amorphous Al<sub>2</sub>O<sub>3</sub> with 7.2 OH/nm², MoO2Cl2 adsorbed on a full inhibitor layer of methanesulfonic acid (bound by MeSO3H + OH* → CH3SO3* + H2O; 3.6 per nm²), surface cell area 1.11 nm² by transition-state theory on HSE06-D3(BJ)//r²SCAN+rVV10 (remark: not checked against measurements; one patch of a glass that a learned potential made; the slab has a lower form; with estimated vibrations) -> Arrhenius activation energy of molecular desorption at 400 °C 0.89 eV, log10 of the molecular desorption rate constant in s⁻¹ at 250 °C 8.7, log10 of the molecular desorption rate constant in s⁻¹ at 400 °C 10.6, log10 of the molecular desorption rate constant in s⁻¹ at 550 °C 11.8